DFT results

PBE0-D3(BJ)//ωB97X-D3(BJ) run on metathesis reaction IrCl(CO)3 + SiH(CH3)3 → IrH(CO)3 + SiCl(CH3)3 in the gas phase (remark: not checked against measurements) finished: 298 K enthalpy of the transition structure for elementary step 1 of 2 on the singlet PES relative to infinitely separated reactants = 12.7 kJ mol⁻¹
PBE0-D3(BJ)//ωB97X-D3(BJ) run on oxidative addition reaction RhCl3 + N2H4 → Rh(NH2)2Cl3 in the gas phase (remark: the same calculation in ωB97M-V missed its lab check on activation energies; a ground state's spin is unsure; spin-contaminated) finished: 298 K enthalpy of the transition structure for elementary step 2 of 2 on the singlet PES relative to infinitely separated reactants = -13.1 kJ mol⁻¹
ωB97M-V//ωB97X-D3(BJ) run on gas-phase oxygen atom transfer (OAT) reaction of Pt(PF3)3 with N2O forming PtO(PF3)3 and N2 (remark: this method missed its lab check on activation energies; strong spin-orbit coupling is left out; a far lower saddle may exist) finished: enthalpy change from the isolated reactants to the transition state of step 1 of 2 on the S = 1 surface at 298 K = 279.3 kJ mol⁻¹
ωB97M-V//ωB97X-D3(BJ) run on the gas-phase protolysis Pt(OH)F5 + H2O → Pt(OH)2F4 + HF (remark: this method missed its lab check on activation energies; strong spin-orbit coupling is left out) finished: enthalpy change from the isolated reactants to the transition state of step 2 of 2 on the S = 1 surface at 298 K = 18.3 kJ mol⁻¹
PW6B95-D3(BJ)//ωB97X-D3(BJ) run on gas-phase ligand exchange MoCp2Cl2 + AlH3 → MoHCpCl2 + AlH2Cp (remark: not checked against measurements) finished: 298 K enthalpy of the transition structure for elementary step 2 of 2 on the singlet PES relative to infinitely separated reactants = -23.7 kJ mol⁻¹
PBE0-D3(BJ)//ωB97X-D3(BJ) run on gas-phase ligand exchange Rh(acac)(cod) + Al(CH3)2Cl → Rh(cod)Cl + Al(acac)(CH3)2, acac: acetylacetonate, cod: 1,5-cyclooctadiene (remark: not checked against measurements) finished: 298 K enthalpy of the transition structure for elementary step 1 of 2 on the singlet PES relative to infinitely separated reactants = -39.2 kJ mol⁻¹
PW6B95-D3(BJ)//ωB97X-D3(BJ) run on gas-phase reaction MoH2Cp2 + Si(OCH3)(OSiH3)3 → MoH(OSi(OSiH3)3)Cp2 + CH4, second reactant: a molecular model of a methoxy group; surface modeled: silica (remark: not checked against measurements) finished: 298 K enthalpy of the transition structure for elementary step 1 of 2 on the singlet PES relative to infinitely separated reactants = 255.1 kJ mol⁻¹
PW6B95-D3(BJ)//ωB97X-D3(BJ) run on SiH2INH2 + NH3 → SiH2(NH2)2 + HI (gas-phase protonolysis) (remark: the same calculation in ωB97M-V missed its lab check on activation energies; a lower saddle may exist) finished: 298 K enthalpy of the transition structure for elementary step 2 of 2 on the singlet PES relative to infinitely separated reactants = 8.4 kJ mol⁻¹
r2SCAN-D4//ωB97X-D3(BJ) run on the gas-phase oxidative addition Ir(acac) + CH4 → IrH(acac)(CH3), acac: acetylacetonate (remark: the same calculation in ωB97M-V missed its lab check on activation energies) finished: 298 K enthalpy of the transition structure for elementary step 2 of 2 on the singlet PES relative to infinitely separated reactants = -86.3 kJ mol⁻¹
PBE0-D3(BJ)//ωB97X-D3(BJ) run on metathesis reaction PtHCl(CO)2 + SiH4 → PtH2(CO)2 + SiH3Cl in the gas phase (remark: not checked against measurements) finished: 298 K enthalpy of the transition structure for elementary step 2 of 2 on the singlet PES relative to infinitely separated reactants = 74.4 kJ mol⁻¹
PBE0-D3(BJ)//ωB97X-D3(BJ) run on Ta(NH2)Br4 + NH3 → Ta(NH2)2Br3 + HBr (gas-phase protonolysis) (remark: the same calculation in ωB97M-V missed its lab check on activation energies) finished: 298 K enthalpy of the transition structure for elementary step 1 of 2 on the singlet PES relative to infinitely separated reactants = 16.5 kJ mol⁻¹
ωB97M-V//ωB97X-D3(BJ) run on gas-phase reaction Ru(C2H5)Cp(CO)2 + Si(NH2)(OSiH3)3 → Ru(NHSi(OSiH3)3)Cp(CO)2 + C2H6, second reactant: a molecular model of an amino group on oxide; surface modeled: silicon oxynitride (remark: not checked against measurements) finished: 298 K enthalpy of the transition structure for elementary step 3 of 3 on the singlet PES relative to infinitely separated reactants = 30.0 kJ mol⁻¹
PBE0-D3(BJ)//ωB97X-D3(BJ) run on the gas-phase ligand exchange RuHCl3 + BH3 → RuH2Cl2 + BH2Cl (remark: not checked against measurements; a ground state's spin is unsure; one step's saddle wasn't found in DFT) finished: enthalpy change from the isolated reactants to the transition state of step 2 of 2 on the S = 1 surface at 298 K = -112.0 kJ mol⁻¹
ωB97M-V//ωB97X-D3(BJ) (ωB97X-V for some structures) run on gas-phase ligand exchange Ru(acac)2(CO)2 + AlCl3 → Ru(acac)Cl(CO)2 + Al(acac)Cl2, acac: acetylacetonate (remark: not checked against measurements) finished: 298 K enthalpy of the transition structure for elementary step 1 of 2 on the singlet PES relative to infinitely separated reactants = -98.9 kJ mol⁻¹
PW6B95-D3(BJ)//ωB97X-D3(BJ) run on the gas-phase ligand exchange MoO2Br2 + TiCl4 → MoO2BrCl + TiBrCl3 (remark: not checked against measurements; a lower saddle may exist) finished: 298 K enthalpy of the transition structure for elementary step 1 of 2 on the singlet PES relative to infinitely separated reactants = 19.1 kJ mol⁻¹